First-principles data

| Compound | Space group | System | Theory | Result |
|---|---|---|---|---|
| Ta6Nb2CN3 | P2/m | neutral Ta-on-Nb antisite defect (Ta_Nb), 24-atom cell | DFT-r2SCAN | avg. 1NN radial relaxation around the defect (+ outward, − inward) -0.022 Å; greatest distance moved by any host atom 0.026 Å |
| Ca2Pd3AuAl4 | P-4m2 | - | DFT-PBEsol | DOS near EF (about ±0.4 eV) 0.504 states/eV per atom |